First-principles data

With DFT (PBEsol), we obtain for monoclinic CsSrCl3 [Cm, #8] an average distance between Cl and its 2 nearest neighbours of 2.810 Å.
With DFT (PBE), we obtain for CsSrI2Cl [Pm] an average distance between Cl and its 2 nearest neighbours of 2.835 Å and an average distance between I and its 2 nearest neighbours of 3.280 Å.
Calculations on monoclinic Au4N3BrCl2 [C2, #5] with DFT (PBE) yield an average distance between Cl and its 2 nearest neighbours of 2.463 Å and an average distance between Br and its 2 nearest neighbours of 2.626 Å.
Calculations on orthorhombic Cs2SnGeBr4Cl2 [Pmmm, #47] with DFT (PBEsol) yield an average distance between Cl and its 2 nearest neighbours of 2.752 Å.
Calculations on orthorhombic Cd2Hg2Zn4P4Br3Cl [Fmm2, #42] with DFT (PBEsol) yield an average distance between Cl and its 2 nearest neighbours of 2.665 Å.
Calculations on orthorhombic In2H2ClF3 [Fmmm, #69] with DFT (PBE) yield an average distance between Cl and its 2 nearest neighbours of 2.542 Å.